Calculated properties

Task: estimate the DD-PBE0 on HSE06 geometries result for the vacancy-aluminum pair (v_O–Al_Zr) in hafnium zirconate (HfZrO4) (#7) (polar orthorhombic phase, Hf and Zr in alternate (001) planes, charge 0, spin 1/2, on the O site with 2 Hf and 2 Zr at a mean 2.19 Å, about C1 symmetry, nucleus: O with 2 Hf at 2.11 to 2.19 Å and 2 Zr at 2.19 to 2.36 Å, 4.11 Å from the atom with the most spin).
Answer: isotropic ¹⁷O hyperfine constant A_iso -7.60 MHz, electron–nuclear dipolar coupling constant T for ¹⁷O (A∥ = A_iso + 2T) -2.85 MHz and net spin within the atom's Voronoi cell 0.050 electrons

Task: estimate the HSE result for a bismuth-on-hafnium substitution (Bi_Hf) in m-hafnium dioxide (charge 0, spin 1/2, about C1 symmetry, nucleus: O with 2 Hf at 2.02 to 2.12 Å and 1 Bi at 2.12 Å, 2.12 Å from the atom with the most spin) (remark: this charge is never the stable one).
Answer: isotropic ¹⁷O hyperfine constant A_iso -42.6 MHz, electron–nuclear dipolar coupling constant T for ¹⁷O (A∥ = A_iso + 2T) -19.3 MHz, nuclear quadrupole coupling constant of ¹⁷O -3.46 MHz, asymmetry parameter of the electric-field-gradient (EFG) tensor 0.42, net spin within the atom's Voronoi cell 0.110 electrons and site-projected net spin of s character (PAW sphere) 0.006 electrons

Task: estimate the r2SCAN on HSE06 geometries result for the gallium-carbon pair (Ga_Al–C_Al) in alpha-aluminium oxide (#167) (charge +2, spin 1/2, about C1 symmetry, nucleus: O with 3 Al at 1.77 to 1.87 Å, 2.74 Å from the atom with the most spin) (remark: in a test radical the isotropic part was over 25% off the all-electron value).
Answer: isotropic ¹⁷O hyperfine constant A_iso -5.09 MHz and electron–nuclear dipolar coupling constant T for ¹⁷O (A∥ = A_iso + 2T) -5.26 MHz

Q: What does r2SCAN on HSE06 geometries give for the lithium-gallium pair (Li_i–Ga_Si) in α-quartz silicon(IV) oxide (charge +1, spin 1/2, about C1 symmetry, nucleus: O with 1 Si at 1.61 Å, 1 Ga at 1.81 Å and 1 Li at 1.94 Å, 3.02 Å from the atom with the most spin) (remark: HSE06, which gave the structure, may spread the hole too far; in a test radical the isotropic part was over 25% off the all-electron value)?
A: The isotropic ¹⁷O hyperfine constant A_iso is -2.80 MHz and the electron–nuclear dipolar coupling constant T for ¹⁷O (A∥ = A_iso + 2T) is -7.09 MHz.